- CuFeAlO4 (P21): r2SCAN+U and HSE06 max. thickness-shear k² 0.2 %, max. e31,f (clamped film) 0.20 C/m2, largest piezoelectric energy harvesting (PEH) figure of merit 0.4 GPa
- MgGa$_2$SnO$_6$ (R3): DFT (r2SCAN) max. thickness-shear k² 5.7 %, max. e31,f (clamped film) 0.58 C/m2, largest piezoelectric energy harvesting (PEH) figure of merit 3.2 GPa